Within TASK, SiGe (P-6m2) (-0.75% biaxial strain in the (10-10) plane) is found to have a me* of 0.31 m_e.
C₂₆H₁₆O₂ (P2₁/c) (+1% biaxial strain in the (010) plane) was studied in rVV10, where its me* equals 1.49 m_e.
Within r²SCAN+D3(BJ), Al2SeSCl2 (Pm) (-1.2% uniaxial strain along [010]) is found to have a me* of 0.47 m_e.
Ca2SOCl2 (C2) was studied in r²SCAN+D3(BJ) (remark: doubtful), where its me* equals 0.72 m_e.
Within DFT-r2SCAN, LiBi4Nb3O14 (C2/c) (+4.5% shear strain between [001] and [010]) is found to have a me* of 1.42 m_e.
Within DFT-r2SCAN, LiAgIn2Se4 (I-4) (+1% biaxial strain in the (100) plane) is found to have a me* of 0.16 m_e.
Within DFT-PBEsol, NiAs-type MgTe (+0.5% uniaxial strain along [1-100]) is found to have a me* of 0.28 m_e.
Within DFT-HSE06, 2H-GaAs is found to have a me* of 0.06 m_e. As measured, GaAs (phase not stated) has an electron mass of 0.067 m_e (Γ minimum).